r²SCAN+rVV10 gives the reaction Si-H* + Si(OEt)4 → Si-OEt* + SiH(OEt)3 (ligand's swap with surface hydrogen) on H-terminated Si(100)-(2×1) with one H per dimer atom (lateral cell size 1.18 nm²) a change in zero-point energy from the adsorbed initial state to the transition state of 0.01 eV, a ZPE correction to the TS energy (relative to separated reactants) of 0.01 eV, a ΔE_ZPE for reactant adsorption before reaction of 0.00 eV and a ZPE(separated products) − ZPE(separated reactants) of 0.01 eV.